{"formula": "reaction Si2H6* → 2 SiH3* on Si-terminated CoSi2(111) precovered with 2.7 Me-amd per nm²", "case": "1.49 nm² cell, Me-amd: N,N'-dimethylacetamidinate", "xc": "r²SCAN+rVV10//rev-vdW-DF2", "remark": "the same calculation in rev-vdW-DF2 missed its lab check on clean surfaces' barriers; the layer has a lower arrangement that the search missed; the layer rearranges into a lower form than its reference; no saddle, and the path may rise further", "proposed-path E_max relative to infinitely separated product adsorbates [eV]": 2.87}
{"formula": "dissociation of adsorbed O3 into adsorbed O2 and O on CO-precovered Ir(111) (7.8 CO per nm²)", "case": "periodic surface cell of 1.03 square nanometres", "xc": "optB88-vdW//rev-vdW-DF2", "remark": "the same calculation in rev-vdW-DF2 missed its lab check on clean surfaces' barriers; the layer rearranges into a higher form than its reference, and a lower one may exist; no saddle, as the path falls straight to the products; the top lies below the separated reactants or products", "proposed-path E_max relative to infinitely separated product adsorbates [eV]": 1.97, "apparent activation energy along the proposed path, relative to the reactant in the gas phase [eV]": -2.46}